First-principles data

Formula; Symmetry; Case; Method; Distance between the Li-F neighbours that the load stretches most (at 0% tensile strain) [Å]; Distance between the Li-F neighbours that the load stretches most (at 1% tensile strain) [Å]; Distance between the Li-F neighbours that the load stretches most (at 2.5% tensile strain) [Å]; Distance between the Li-F neighbours that the load stretches most (at 5% tensile strain) [Å]; Distance between the Li-F neighbours that the load stretches most (at 7.5% tensile strain) [Å]
cubic LiF; Fm3̄m; in tension along [100], other stresses relaxed; r²SCAN; 1.995; 2.015; 2.045; 2.094; 2.144